DFT results

the reaction CH3OH* → CH2OH* + H* on Ru(0001) precovered with 5.9 CO per nm², 1.02 nm² cell by r2SCAN+rVV10//rev-vdW-DF2 (remark: the same calculation in rev-vdW-DF2 missed its lab check on clean surfaces' barriers) => activation barrier from the adsorbed reactant 0.79 eV, reverse activation barrier from the separately adsorbed products 0.96 eV, energy of the transition state less that on the clean surface, both relative to the gas -0.15 eV
the reaction Ir(cod)(Cp)* → Ir(cyclo[CCHCHCHCH])(cod)* + H* on Ir(111) precovered with 1.2 (Cp) per nm², 1.61 nm² cell, cod: 1,5-cyclooctadiene by rev-vdW-DF2 (remark: this method missed its lab check on clean surfaces' barriers) => activation barrier from the adsorbed reactant 0.24 eV